{"formula": "CsRbLiInH₆", "sg": "P3m1", "case": "-1.6% biaxial strain in the (0001) plane", "xc": "HISS+SOC", "calculated smallest direct gap [eV]": 3.171}
{"formula": "LuGaTe₃", "sg": "Cmc2₁", "xc": "rVV10", "calculated smallest direct gap [eV]": 0.246}